1. ZrTiO4 (zirconium titanate) in P2, (010) surface: r²SCAN specific surface energy 1.11 J/m²
2. BaPb2Hf2S7 in Cmc21, (100) surface: r²SCAN ionization potential (IP) 5.45 eV
3. Ca2BiI in R-3m: r²SCAN+rVV10, without spin-orbit coupling, averaged at 300 K, over all directions mean hole effective mass mh* 1.05 m0
4. MgZrRh2 in P4/mmm, (102) surface: r²SCAN electron work function 4.05 eV
5. CsSc5Hf2Te12 in C2/m: r²SCAN+rVV10 net magnetization 0.00 Bohr magnetons per atom
6. MoP2 (molybdenum diphosphide) in Pm: PBEsol formation enthalpy -0.44 eV/atom
7. Y4AuTa11O36 in P-1: r²SCANh average volume per atom 12.2 Å^3/atom
8. Mg13In4Al12 in I-43m: r²SCAN D_calc 3.12 g/cc, cohesive energy (E_coh) 2.58 eV/atom, total DOS at the Fermi energy 0.404 per eV per atom
9. CeMoO4Cl in C2/m: r²SCAN modulus of rigidity 17 GPa, E 48 GPa
10. CaNiSn in Pnma: r²SCAN net magnetization 0.00 Bohr magnetons per atom
11. Sc3AlN2 in P63/mmc: r²SCAN calculated VBM–CBM gap 0.00 eV
12. NbPd2Pt in I4/mmm: r²SCAN with the RPA's correction mean formation energy of a set of vacancies (RPA-corrected) 2.16 eV
13. BaZnAl4Si2 in R-3m: r²SCAN bulk modulus 65 GPa
14. Li6YN3 in C2/m: the study of doping limits (r²SCAN, against HSE06's band edges) n-type doping limit below the conduction band minimum 1.12 eV
15. HgS (mercuric sulfide) in Pm-3n: r²SCAN D_calc 5.98 g/cc, E_compound − E_competing phases 122 meV atom⁻¹, cohesive energy (E_coh) 1.81 eV/atom [measured: HgS (F-43m): cohesive energy 95 kcal/mol, or 2.06 eV per atom (four-coordinate structure); HgS (trigonal, red, P3121): density 8.1 g/cm³ (293 K)]
16. Sn6SiO8 in F-43m: r²SCAN D_calc 5.19 g/cc, cohesive energy (E_coh) 4.80 eV/atom